Nb2V3Mn (R-3m) by r²SCAN => states at the Fermi level 0.43 per eV per atom